CrCa3N3H (10-11) in P6_3/m, no spin
functional: r2SCAN+rVV10
surface energy σ: 1.35 J m-2

Ta6CN2 (20-21) in P-31m
functional: r²SCAN
surface energy σ: 3.08 J m-2

Ce(NH2)N in P21, (10-1) surface
functional: r2SCAN+rVV10
surface energy σ: 0.78 J m-2

In2Hg5Te8 (001) in I-4m2, another cut
functional: PBE
surface energy σ: 0.43 J m-2

Ba4Ge4H (001) in Pmmn
functional: r2SCAN+rVV10
surface energy σ: 0.38 J m-2

BaCaPt in P4/nmm, (001) surface
functional: r2SCAN+rVV10
surface energy σ: 0.44 J m-2

PbAuCa (021) in Pmmn
functional: r²SCAN
surface energy σ: 0.61 J m-2

WS3 (100) in P2_1/m
functional: r2SCAN+rVV10
surface energy σ: 0.20 J m-2

NbZr (210) in Pm-3m
functional: r²SCAN
surface energy σ: 1.85 J m-2

B2 PtSc (110)
functional: r2SCAN+rVV10
surface energy σ: 1.50 J m-2

As in Pm-3m, (100) surface
functional: r²SCAN
surface energy σ: 0.24 J m-2

L12 Ir3Ti (110)
functional: PBE
surface energy σ: 2.80 J m-2

RhBaGe3 (103) in I4mm
functional: r²SCAN
surface energy σ: 0.88 J m-2

Pa3Te (110) in Pm-3m
functional: PBE
surface energy σ: 1.47 J m-2

α-Ta2C (0001)
functional: PBE
surface energy σ: 2.90 J m-2

AcSi2P2N7 (111) in Pmn2_1
functional: r²SCAN
remark: may be polar
surface energy σ: 1.70 J m-2

TlPt2Sb (20-21) in P-6m2
functional: r2SCAN+rVV10
surface energy σ: 1.22 J m-2

Al2LaSi2 (01-11) in P-3m1
functional: r²SCAN
surface energy σ: 0.79 J m-2

C15 Al2Ca (111) in Fd-3m
functional: PBE
surface energy σ: 0.95 J m-2

Ca2NdMg4Ge4 in C2/m, (001) surface
functional: r²SCAN
surface energy σ: 0.68 J m-2

TaAlN2 (10-12) in P6_3/mmc
functional: r²SCAN
surface energy σ: 2.90 J m-2

Ga2ZrLi (211) in P4/mmm
functional: r2SCAN+rVV10
surface energy σ: 1.70 J m-2

Be2Hf (11-22) in P6/mmm
functional: r²SCAN
surface energy σ: 2.42 J m-2

AlAgSeS (01-11) in P3m1
functional: r2SCAN+rVV10
remark: perhaps lowered by a distortion
surface energy σ: 0.51 J m-2